Computed values

With r²SCAN+rVV10, we obtain for monoclinic P21/c ZrO2 with 6.25% cation-site Na doping and 4.69% of O sites vacant for charge compensation (unstressed, disorder represented by a single Zr30Na2O61 quasirandom cell) an effective coordination number of Na of 5.3, a mean interatomic distance from Na to its bonded neighbors of 2.270 Å, an effective coordination number of Zr of 6.5, a mean interatomic distance from Zr to its bonded neighbors of 2.131 Å, an effective coordination number of O of 3.4 and a mean interatomic distance from O to its bonded neighbors of 2.137 Å.